First-principles data

hybrid DFT (HSE06) gives Ca1 Mn1 Ru1 Si2 (100) (space group I4̄m2) (4.0 Å slab) a magnetic moment of 0.85 μ_B/atom.